r²SCAN predicts that Rb$_2$GeBr$_5$Cl (I4mm, tetragonal) has a r²SCAN bandgap excluding SOC of 1.02 eV.
r²SCAN gives CaAgZn4 (F-43m) a DOS at the Fermi level of 0.43 per eV per atom.
r²SCAN predicts that Y$_2$Cu$_4$Ga$_3$Sn (P$\bar{4}$m2, tetragonal) has a bulk modulus of 100 GPa.
r²SCAN predicts that ordered SrMg$_2$Sn$_{1.5}$Ge$_{0.5}$ (P$\bar{4}$m2, tetragonal) has a V/N of 26.9 Å^3/atom.
r2SCAN+U gives SrBi$_4$Cu$_3$O$_{12}$ (Im$\bar{3}$, cubic) a Bader volume averaged over Sr sites of 16.5 Å³, a Bader volume averaged over Bi sites of 14.8 Å³, a Bader volume averaged over Cu sites of 11.2 Å³ and a Bader volume averaged over O sites of 13.1 Å³.
r2SCAN+U shifted to the HSE06 gap predicts that Ba2CrTaO6 (P63/mmc) has a RI (long-wavelength limit) of 2.12, an optical permittivity ε$_{opt}$ of 4.48, an index of refraction at 589 nm of 2.17, a long-wavelength birefringence of 0.025, a birefringence Δn at 589 nm of 0.032 and an Abbe number of 29.
r²SCAN gives La$_4$AlSi (R3m, rhombohedral) a DOS at the Fermi level of 0.86 per eV per atom.
r²SCAN gives La3Ga2Al9 (Immm) a G of 48.4 GPa, a Young modulus of 118 GPa, a Poisson coefficient of 0.22, a mass density of 4.52 g/cc, a modulus of hydrostatic compression of 71.0 GPa and an elastic anisotropy index Aᵁ of 0.24.